First-principles data

Pm-3m ScF3(110) on P63/mmc K3As(10-10)
functional: r2SCAN+rVV10
work of separation: 0.758 J m-2
minimum distance across the interface d_min: 2.45 Å
interfacial dipole energy: 3.19 eV